DFT results

## Pt2P3N (P21)
MS-PBEl results
m_e*: 0.43 m₀

## BaPtZn (P63/mmc)
PBEsol results
bulk elastic modulus: 60 GPa

## Mg2CdZn2Se5 (Imm2)
r2SCAN results
cell volume per atom: 25.3 A^3/atom

## ordered GaSb0.5As0.5 (Cm)
optPBE-vdW results
mixing energy relative to GaAs and GaSb in the P63mc structure: 28.52 meV atom⁻¹

## BaO2 (Fm-3m)
r2SCAN results
remark: doubtful: a missing or small moment may come from starting with too little spin, or none
calculated E_gap: 0.00 eV

## Nb2PtAu (I4/mmm)
LDA results
cell volume per atom: 16.1 A^3/atom

## InZn2 (I4/mmm)
r2SCAN results
D_calc: 7.455 g/cm^3
average nearest-neighbor distance: 2.770 Å
lattice parameter a: 2.980 Å
cell length c: 12.32 Å
average Zn-site bond length (12 nearest neighbors): 2.913 Å

## InGaAl2N4 (R-3m)
DD-RSH-CAM results
calculated minimum direct band gap: 4.214 eV